Calculations on 7 atomic layers of N-terminated rocksalt TaN(111) between MnP-type NiSi(010) leads (listed from the bottom up, matched at 3:10:3 surface cells, strained by up to 2.3%, each crystal's close-packed rows turned from the last one's by 7° then 7°) with DFT-r2SCAN (remark: this method missed its lab check; an idealized interface; a layer is distorted or partly rebuilt; counted to the lower form of the bare face) yield a work of adhesion (between the lower NiSi and the TaN) of 1.49 J/m².

Calculations on the hcp Ru(0001) / 4 atomic planes of W2N (fcc metal with ordered N in half of its octahedral holes)(001) / hcp Ru(0001) junction (listed from the bottom up, matched at 15:5:15 surface cells, strained by up to 2.4%, each crystal's close-packed rows turned from the last one's by 4° then 4°) with RPBE (remark: the same calculation in r2SCAN missed its lab check; an idealized interface; a layer is distorted or partly rebuilt; a lower structure may exist) yield a work of adhesion (between the lower Ru and the W2N) of 3.96 J/m².